Formula; Space group; Case; Functional; E_f [eV atom⁻¹]; lab value
Nb2Cu2Si2Sb; Pmmn, #59; treated as non-magnetic; r²SCAN+rVV10; -0.28; -
Cs2NaOsO6; Fmm2, #42; -; DFT (r2SCAN); -1.42; -
Sr2LaCoO5; C2, #5; -; r²SCAN+U; -2.76; -
Ru2InSb5; P4/mmm, #123; -; r²SCAN+rVV10; -0.01; -
Fe2SeS2; R-3m, #166; -; r²SCAN+rVV10; -0.39; -
Ti3NbP5; Pmmn, #59; -; r²SCAN+rVV10; -1.06; -
PdCrSe3; P3; -; r²SCAN+rVV10; -0.54; -
NiSe; F-43m; -; r²SCAN+rVV10; -0.22; NiSe (phase not stated): formation enthalpy -74.9 kJ/mol (298 K)
LiFe2O2(BO3); Pbam, #55; -; r²SCAN+U; -2.09; -
MoSn3As6; R-3m; -; r²SCAN+rVV10; 0.03; -
Ga2SiTe5; Cmc21, #36; -; r²SCAN+rVV10; -0.25; -
MnCoGa2; R-3m, #166; -; DFT (r2SCAN); -0.04; -
ZnAl2Se4; I4122; -; DFT (r2SCAN); -0.91; -
NbVC2; R-3m, #166; -; DFT (r2SCAN); -0.54; -
NaCo2S4; P2/m; -; DFT (r2SCAN); -0.62; -
Fe4Ge3; R-3m; -; DFT (r2SCAN); 0.06; -
ZnAl2SiN4; Pc, #7; -; DFT (r2SCAN); -1.29; -
Sr2Ca3O5; Pmmn, #59; -; DFT (r2SCAN); -3.09; -
AcSbS3; Pna21; -; r²SCAN+rVV10; -1.46; -
NiHf2O5; P-1, #2; -; r²SCAN+U; -3.19; -
chromium diiodide (CrI2); Cmc21, #36; -; r²SCAN+rVV10; -0.59; formation enthalpy -159 kJ/mol (orthorhombic)
ZnGaPS; R3m, #160; -; DFT (r2SCAN); -0.73; -
C14H6N6Se; P-1, #2; -; r²SCAN+D4; 0.15; -
C-type gallium metaphosphate; -; -; DFT (r2SCAN); -2.29; -